First-principles data

[r2SCAN] Mg₂LaAs₂, thin (10-11)-oriented layer, ca. 10 Å thick, in the ordered crystal's own setting, outermost As sites occupied by Bi: theoretical band gap = 0.0 eV
[MACE-MPA-0 (machine-learned potential)] NbTi₅C₆ (P-3m1), neutral O interstitial defect, relative to the pure elements, supercell of 48 atoms: formation energy = 1.8 eV
[r2SCAN] Ca2SnTe3 (P-3m1), (11-20) surface, 8.9 Å film: electron affinity = 3.0 eV
[vdW-DF2] ordered Ge₀.₄Si₀.₆ (I-4m2), neutral Si self-interstitial, 30-atom host supercell, Ge-rich regime (remark: doubtful: it includes the strain energy of another functional's geometry): formation energy = 5.2 eV